crystal	symmetry	theory	formation energy from the elements [eV per atom]
Sc4TiTaMo4C10	No. 160	DFT (r2SCAN)	-0.56
TaNbV3Ge	No. 186	DFT (r2SCAN)	-0.28
Ba3CrO5	No. 130	r2SCAN+U	-2.80
Hf2HgC	No. 194	DFT (PBEsol)	-0.69
Ba2In2O4(O2)	No. 38	DFT (r2SCAN)	-2.02
Na5Nd4Ge4O16F	No. 82	DFT (r2SCAN)	-2.63
Be8BC3	Pm-3m	DFT (r2SCAN)	-0.15
In3O	No. 166	DFT (r2SCAN)	-0.74
Sc2SnN	No. 164	DFT (r2SCAN)	-1.30
LuCu6In4GaO12	P-31m	DFT (r2SCAN)	-1.54
NaBiSnB12C7N12H16	No. 1	r2SCAN+rVV10	-0.76
Dy6MgSc2HfS14	Pm	r2SCAN+rVV10	-2.26
Li2CaTiO4	No. 121	hybrid DFT (HSE06)	-2.80
KFeS2	No. 12	DFT (r2SCAN)	-1.03
DyTiO2N	No. 33	MS2	-2.84
CsGaHf2O6	No. 71	r2SCANh	-3.00